DFT results

barium monoxide (BaO) (P63/mmc, hexagonal) by DFT-r2SCAN -> formation energy relative to the convex hull 10 meV per atom, atomisation energy per atom 5.19 eV atom⁻¹, mass density 6.05 g cm⁻³; vs lab value: BaO (Fm-3m): cohesive energy = 233.3 kcal/mol, or 5.058 eV per atom (experimental atomization energy per formula unit); BaO (halite, Fm-3m): density = 6.09 g/cm³ (calculated from molar volume)